Crystal  Symmetry  Case  Method  Remark  Substitutional energy [eV]
NbWS2Te2  -  Cl substituting for S (next to 2 Nb and 1 W) in a sheet, 1 in 12  PBEsol  doubtful: the cells may differ in a second way, such as a distortion that only some of them made, so their differences needn't come from the stated change  -0.2
tetragonal lanthanum indium telluride La₄InTe₃  I4/mmm  lead substituting for indium (Pb_In), 1-in-4 replacement  PBEsol  -  -0.6
TiAl2  I41/amd  Li substituting for Ti, 1 in 8  HSE06  -  1.2
rhombohedral Pt₂Ag₃ intermetallic  R3̄m  cadmium substituting for silver (Cd_Ag) (next to 6 Ag and 6 Pt), 1-in-21 replacement  MACE-MPA-0 (machine-learned potential)  -  -0.5
orthorhombic MoSTe  Pnma  antimony substituting for sulfur (Sb_S), 1-in-8 replacement  rVV10  -  2.4
kesterite-type CZGS  -  rhenium substituting for copper (Re_Cu) (site 1 of 2), 1-in-10 replacement  r2SCAN  -  3.9
orthorhombic copper germanium selenide  -  nitrogen substituting for selenium (N_Se) (next to 2 Cu and 2 Ge), 1-in-15 replacement  r2SCAN  -  1.4
rhombohedral GeSi₃C  R3m  aluminum substituting for silicon (Al_Si) (site 3 of 6), 1-in-18 replacement  r2SCAN  -  1.2
orthorhombic lead tin mercury telluride PbSn₂HgTe₄  Pmmm  copper substituting for tin (Cu_Sn), 1-in-8 replacement  PET-OMat-S (machine-learned potential)  -  1.1
monoclinic Ga₃In₃B₂As₈  Pm  zinc substituting for indium (Zn_In) (site 1 of 3), 1-in-6 replacement  LDA  doubtful: it includes the strain energy of another functional's geometry  0.0
triclinic tin titanium oxide SnTiO₃  P1̄  gallium substituting for titanium (Ga_Ti), 1-in-6 replacement  HSE06  doubtful: it includes the strain energy of another functional's geometry  5.3
cubic PtCu₃ intermetallic  Pm3̄m  beryllium substituting for copper (Be_Cu), 1-in-24 replacement  r2SCAN+SOC  doubtful: it includes the strain energy of another functional's geometry  -0.7
tetragonal TaCuZn₂ intermetallic  P4mm  mercury substituting for zinc (Hg_Zn) (next to 4 Ta and 8 Zn), 1-in-16 replacement  PET-OMAD-S (machine-learned potential)  -  0.6
tetragonal scandium zirconium nitride Sc₄ZrN₄  I4/m  indium substituting for scandium (In_Sc), 1-in-16 replacement  HSE06  -  4.7
theta-tantalum mononitride  P6̄m2  arsenic substituting for nitrogen (As_N), 1-in-18 replacement  OFR2  doubtful: it includes the strain energy of another functional's geometry  5.3
triclinic barium magnesium aluminum arsenide Ba₂MgAl₂As₄  P1̄  sodium substituting for magnesium (Na_Mg), 1-in-4 replacement  r2SCAN  -  0.7
tetragonal titanium tantalum silicide TiTa₂Si₂  P4/mbm  germanium substituting for silicon (Ge_Si), 1-in-12 replacement  vdW-DF-cx  doubtful: it includes the strain energy of another functional's geometry  0.7
eulytine (bismuth orthosilicate)  -  antimony substituting for bismuth (Sb_Bi), 1-in-8 replacement  PBEsol  -  0.0
tetragonal Zr₂Co intermetallic  I4/mcm  hafnium substituting for zirconium (Hf_Zr), 1-in-16 replacement  r2SCAN  -  0.0
monoclinic UCo₃ intermetallic  C2/m  nickel substituting for cobalt (Ni_Co) (site 1 of 3), 1-in-27 replacement  HSE06  doubtful: it includes the strain energy of another functional's geometry  -0.6
wolframite-type gallium orthotantalate  -  sodium substituting for gallium (Na_Ga), 1-in-4 replacement  SevenNet-l3i5 (machine-learned potential)  -  4.2
rhombohedral Y₈Sb₃Te₄S  R3̄m  tungsten substituting for antimony (W_Sb), 1-in-6 replacement  r2SCAN  -  5.6
tetragonal MoRu₃Al₂ intermetallic  P4/mmm  zinc substituting for aluminum (Zn_Al), 1-in-8 replacement  HSE06  -  1.8
hexagonal gallium(II) telluride  P6₃/mmc  iridium substituting for tellurium (Ir_Te), 1-in-16 replacement  LDA  doubtful: it includes the strain energy of another functional's geometry  2.9